Simulation summary

1. NbPSe (Immm): r2SCAN (remark: metallic, and in good metals electrons carry most of the heat) electronic thermal conductivity from the Wiedemann–Franz law at 300 K 13 W/mK, K/G 1.67, P-wave velocity VP 6.14 km s⁻¹, transverse acoustic velocity 3.54 km s⁻¹, mean sound speed 3.93 km s⁻¹, Debye temperature 450 K, κph,min 1.1 W/mK